First-principles data

Calculations on electrons in zircon-type thorium germanate with HSE06 with spin–orbit coupling yield a Seebeck coefficient S at T = 600 K and doping concentration 1e+18 cm⁻³ of -495 uV/K, a Seebeck coefficient S at T = 600 K and doping concentration 1e+19 cm⁻³ of -299 uV/K and a Seebeck coefficient S at T = 600 K and doping concentration 1e+20 cm⁻³ of -126 uV/K.